YCoSi (space group Pnma, no. 62)
functional: r2SCAN meta-GGA
dNN(Co–Si): 2.41 angstrom
dNN(Y–Co): 2.83 angstrom

UCoGa (space group P-62m)
functional: r2SCAN meta-GGA
dNN(Co–Ga): 2.51 angstrom
dNN(U–Co): 2.79 angstrom

potassium tetracyanothallate(III) (space group I4_1/a, no. 88)
functional: r2SCAN meta-GGA
dNN(C–N): 1.16 angstrom
dNN(Tl–C): 2.20 angstrom
dNN(K–N): 2.98 angstrom

Sc2Ni6C (space group P4/mmm, no. 123)
functional: r2SCAN meta-GGA
dNN(Ni–C): 1.89 angstrom
dNN(Sc–Ni): 2.58 angstrom

Bi2Cu3O8 (space group P21/c)
functional: r2SCAN meta-GGA
dNN(Cu–O): 1.82 angstrom
dNN(Bi–O): 2.19 angstrom

Na2Cu2CrSe4 (space group C2/m, no. 12)
functional: r2SCAN meta-GGA
dNN(Cu–Se): 2.41 angstrom
dNN(Cr–Se): 2.58 angstrom
dNN(Na–Se): 3.04 angstrom

C7H18N2 (space group Cmc2_1, no. 36)
functional: r²SCAN+rVV10
dNN(H–N): 1.02 angstrom
dNN(C–H): 1.10 angstrom

Tl2WO4 (space group P-3m1)
functional: r2SCAN meta-GGA
dNN(W–O): 1.78 angstrom
dNN(Tl–O): 2.40 angstrom

Ti3Ni3PdAs4 (space group Pm)
functional: r2SCAN meta-GGA
dNN(Ni–As): 2.33 angstrom
dNN(Pd–As): 2.42 angstrom
dNN(Ti–As): 2.48 angstrom

KAl3Si3O10(OH)2 (space group Cc)
functional: r2SCAN meta-GGA
dNN(H–O): 0.96 angstrom
dNN(Si–O): 1.60 angstrom
dNN(Al–O): 1.73 angstrom
dNN(K–O): 2.69 angstrom

V2CoPt6 (space group Fmmm, no. 69)
functional: r2SCAN meta-GGA
dNN(V–Pt): 2.62 angstrom
dNN(Co–Pt): 2.64 angstrom

Li2AgTiF8 (space group Cmmm, no. 65)
functional: r2SCAN meta-GGA
dNN(Ti–F): 1.85 angstrom
dNN(Li–F): 1.99 angstrom
dNN(Ag–F): 2.02 angstrom

Hf6In2S (space group Fm-3m, no. 225)
functional: r2SCAN meta-GGA
dNN(Hf–S): 2.47 angstrom
dNN(Hf–In): 3.25 angstrom

SrCu5In2 (space group Immm, no. 71)
functional: r2SCAN meta-GGA
smallest copper–copper separation d_min: 2.37 angstrom
dNN(Cu–In): 2.67 angstrom
dNN(Sr–Cu): 3.19 angstrom

Zr2NiAs (space group P2_1/m, no. 11)
functional: r2SCAN meta-GGA
dNN(Ni–As): 2.41 angstrom
dNN(Zr–Ni): 2.67 angstrom

CsTlSnSe3 (space group C2/m)
functional: r²SCAN+rVV10
dNN(Sn–Se): 2.47 angstrom
dNN(Tl–Se): 3.08 angstrom
dNN(Cs–Se): 3.58 angstrom